Simulation summary

| compound | symmetry | functional | electronic contribution to the dielectric constant from r2SCAN |
|---|---|---|---|
| cadmium indium selenide (CdIn2Se4) | P-42m | r2SCAN meta-GGA | 6.69 |